Calculated properties

compound & case & functional & result \\
\hline
free pair of neutral beryllium and thallium atoms & energetically lowest electronic state obtained & scalar-relativistic r²SCAN & HOMO eigenvalue at an interatomic distance of 1.6 Å -4.79 eV; HOMO eigenvalue at an interatomic distance of 1.8 Å -4.54 eV; HOMO eigenvalue at an interatomic distance of 2 Å -4.16 eV; HOMO eigenvalue at an interatomic distance of 2.2 Å -3.91 eV; HOMO eigenvalue at an interatomic distance of 2.4 Å -3.71 eV \\
an isolated pair of neutral Be and Tc atoms & lowest electronic state found & scalar-relativistic r²SCAN & HOMO eigenvalue at an interatomic distance of 1.4 Å -5.29 eV; HOMO eigenvalue at an interatomic distance of 1.5 Å -5.35 eV; HOMO eigenvalue at an interatomic distance of 1.6 Å -5.14 eV; HOMO eigenvalue at an interatomic distance of 1.8 Å -4.41 eV; HOMO eigenvalue at an interatomic distance of 2 Å -3.99 eV \\
free pair of neutral zirconium and cesium atoms & energetically lowest electronic state obtained & scalar-relativistic r²SCAN & HOMO eigenvalue at an interatomic distance of 1.4 Å -3.97 eV; HOMO eigenvalue at an interatomic distance of 1.5 Å -3.62 eV; HOMO eigenvalue at an interatomic distance of 1.6 Å -3.38 eV; HOMO eigenvalue at an interatomic distance of 1.8 Å -3.36 eV; HOMO eigenvalue at an interatomic distance of 2 Å -3.07 eV; HOMO eigenvalue at an interatomic distance of 2.2 Å -2.92 eV \\
free pair of neutral antimony and xenon atoms & energetically lowest electronic state obtained & scalar-relativistic r²SCAN & HOMO eigenvalue at an interatomic distance of 0.35 Å -2.45 eV; HOMO eigenvalue at an interatomic distance of 0.4 Å -3.08 eV; HOMO eigenvalue at an interatomic distance of 0.45 Å -5.68 eV; HOMO eigenvalue at an interatomic distance of 0.5 Å -6.20 eV; HOMO eigenvalue at an interatomic distance of 0.6 Å -4.34 eV; HOMO eigenvalue at an interatomic distance of 0.7 Å -3.72 eV \\
free pair of neutral zinc and yttrium atoms & energetically lowest electronic state obtained & scalar-relativistic r²SCAN & HOMO eigenvalue at an interatomic distance of 0.6 Å -3.64 eV; HOMO eigenvalue at an interatomic distance of 0.7 Å -3.63 eV; HOMO eigenvalue at an interatomic distance of 0.8 Å -3.28 eV; HOMO eigenvalue at an interatomic distance of 0.9 Å -3.19 eV; HOMO eigenvalue at an interatomic distance of 1 Å -3.14 eV; HOMO eigenvalue at an interatomic distance of 1.1 Å -3.06 eV \\
free pair of neutral sodium and manganese atoms & energetically lowest electronic state obtained & scalar-relativistic r²SCAN & HOMO eigenvalue at an interatomic distance of 1.6 Å -2.82 eV; HOMO eigenvalue at an interatomic distance of 1.8 Å -2.66 eV; HOMO eigenvalue at an interatomic distance of 2 Å -2.47 eV; HOMO eigenvalue at an interatomic distance of 2.2 Å -2.29 eV; HOMO eigenvalue at an interatomic distance of 2.4 Å -2.14 eV; HOMO eigenvalue at an interatomic distance of 2.6 Å -2.98 eV \\
free pair of neutral phosphorus and argon atoms & energetically lowest electronic state obtained & scalar-relativistic r²SCAN & HOMO eigenvalue at an interatomic distance of 1.6 Å -3.81 eV; HOMO eigenvalue at an interatomic distance of 1.8 Å -4.02 eV; HOMO eigenvalue at an interatomic distance of 2 Å -4.19 eV; HOMO eigenvalue at an interatomic distance of 2.2 Å -4.36 eV; HOMO eigenvalue at an interatomic distance of 2.4 Å -4.95 eV; HOMO eigenvalue at an interatomic distance of 2.6 Å -5.56 eV \\
an isolated pair of neutral Na and Ag atoms & lowest electronic state found & scalar-relativistic r²SCAN & HOMO eigenvalue at an interatomic distance of 1.8 Å -4.33 eV; HOMO eigenvalue at an interatomic distance of 2 Å -4.27 eV; HOMO eigenvalue at an interatomic distance of 2.2 Å -4.19 eV \\
free pair of neutral potassium and tellurium atoms & energetically lowest electronic state obtained & scalar-relativistic r²SCAN & HOMO eigenvalue at an interatomic distance of 0.25 Å -2.62 eV; HOMO eigenvalue at an interatomic distance of 0.3 Å -3.75 eV; HOMO eigenvalue at an interatomic distance of 0.35 Å -3.79 eV; HOMO eigenvalue at an interatomic distance of 0.4 Å -3.17 eV; HOMO eigenvalue at an interatomic distance of 0.45 Å -3.14 eV; HOMO eigenvalue at an interatomic distance of 0.5 Å -3.31 eV \\
free pair of neutral bromine and tellurium atoms & energetically lowest electronic state obtained & scalar-relativistic r²SCAN & HOMO eigenvalue at an interatomic distance of 0.3 Å -4.01 eV; HOMO eigenvalue at an interatomic distance of 0.35 Å -2.58 eV; HOMO eigenvalue at an interatomic distance of 0.4 Å -2.05 eV; HOMO eigenvalue at an interatomic distance of 0.45 Å -3.20 eV; HOMO eigenvalue at an interatomic distance of 0.5 Å -2.99 eV; HOMO eigenvalue at an interatomic distance of 0.6 Å -3.59 eV \\
an isolated pair of neutral Ni and W atoms & lowest electronic state found & scalar-relativistic r²SCAN & HOMO eigenvalue at an interatomic distance of 0.35 Å -5.72 eV; HOMO eigenvalue at an interatomic distance of 0.4 Å -6.48 eV; HOMO eigenvalue at an interatomic distance of 0.45 Å -5.36 eV; HOMO eigenvalue at an interatomic distance of 0.5 Å -4.93 eV; HOMO eigenvalue at an interatomic distance of 0.6 Å -4.45 eV; HOMO eigenvalue at an interatomic distance of 0.7 Å -5.08 eV \\
an isolated pair of neutral Na and Si atoms & lowest electronic state found & scalar-relativistic r²SCAN & HOMO eigenvalue at an interatomic distance of 0.8 Å -4.30 eV; HOMO eigenvalue at an interatomic distance of 0.9 Å -4.27 eV; HOMO eigenvalue at an interatomic distance of 1 Å -4.20 eV; HOMO eigenvalue at an interatomic distance of 1.1 Å -4.11 eV; HOMO eigenvalue at an interatomic distance of 1.2 Å -4.03 eV; HOMO eigenvalue at an interatomic distance of 1.3 Å -3.97 eV \\
free pair of neutral beryllium and cobalt atoms & energetically lowest electronic state obtained & scalar-relativistic r²SCAN & HOMO eigenvalue at an interatomic distance of 0.35 Å -3.16 eV; HOMO eigenvalue at an interatomic distance of 0.4 Å -3.16 eV; HOMO eigenvalue at an interatomic distance of 0.45 Å -3.18 eV; HOMO eigenvalue at an interatomic distance of 0.5 Å -3.22 eV; HOMO eigenvalue at an interatomic distance of 0.6 Å -3.29 eV; HOMO eigenvalue at an interatomic distance of 0.7 Å -3.41 eV \\
free pair of neutral chlorine and titanium atoms & energetically lowest electronic state obtained & scalar-relativistic r²SCAN & HOMO eigenvalue at an interatomic distance of 1.1 Å -3.58 eV; HOMO eigenvalue at an interatomic distance of 1.2 Å -3.75 eV; HOMO eigenvalue at an interatomic distance of 1.3 Å -3.53 eV; HOMO eigenvalue at an interatomic distance of 1.4 Å -3.56 eV; HOMO eigenvalue at an interatomic distance of 1.5 Å -3.65 eV; HOMO eigenvalue at an interatomic distance of 1.6 Å -3.70 eV \\
free pair of neutral chromium and krypton atoms & energetically lowest electronic state obtained & scalar-relativistic r²SCAN & HOMO eigenvalue at an interatomic distance of 2 Å -2.98 eV; HOMO eigenvalue at an interatomic distance of 2.2 Å -3.14 eV; HOMO eigenvalue at an interatomic distance of 2.4 Å -3.32 eV; HOMO eigenvalue at an interatomic distance of 2.6 Å -3.47 eV; HOMO eigenvalue at an interatomic distance of 2.8 Å -3.58 eV; HOMO eigenvalue at an interatomic distance of 3 Å -3.66 eV \\
an isolated pair of neutral Zn and Ru atoms & lowest electronic state found & scalar-relativistic r²SCAN & HOMO eigenvalue at an interatomic distance of 0.3 Å -4.48 eV; HOMO eigenvalue at an interatomic distance of 0.35 Å -4.64 eV; HOMO eigenvalue at an interatomic distance of 0.4 Å -4.64 eV; HOMO eigenvalue at an interatomic distance of 0.45 Å -4.68 eV; HOMO eigenvalue at an interatomic distance of 0.5 Å -3.53 eV; HOMO eigenvalue at an interatomic distance of 0.6 Å -4.71 eV \\